{"compound": "SrRuIrGa2", "space_group": "I-4m2", "system": "(100) surface, 6.4 Å film", "method": "HSE06", "density of states within about 0.2 eV of the Fermi level [states/eV per atom]": 0.476}